TiN(111) slab capped by a complete layer of NH in place of the next N plane, N atom (in C8H24N4Ta; bonded to 2 C and Ta; accepting an H bond from N; one of 4 alike) of the adsorbed product of the step N-H* + Ta(NMe2)5 → N-Ta(NMe2)4* + HNMe2, at a coverage of 1.08/nm² by r2SCAN ΔSCF on r2SCAN+rVV10 geometries (remark: its lab check passed, but had no case like this; an idealized termination; the product may have lower forms) → initial-state part of the N 1s shift (relative to the substrate's own line) -0.32 eV